Compound	Space group	Theory	Result
La₃As₂Se	P-3m1, trigonal	r2SCAN+rVV10	rigidity modulus 42.6 GPa; Young's modulus E 107 GPa; Poisson's ratio σ 0.25; calculated density 6.16 g/cc; bulk modulus under hydrostatic loading 72.7 GPa; universal elastic anisotropy (AU) 1.2
Ca₂Ag₃Ge	Fmmm, orthorhombic	r2SCAN	Ag 4d PDOS per atom integrated over occupied states 9.9; centroid of the occupied Ag 4d PDOS (EF = 0) -4.91 eV; Ge 4s PDOS per atom integrated over occupied states 1.7; centroid of the occupied Ge 4s PDOS (EF = 0) -8.22 eV; Ge 4p PDOS per atom integrated over occupied states 3.8; centroid of the occupied Ge 4p PDOS (EF = 0) -2.02 eV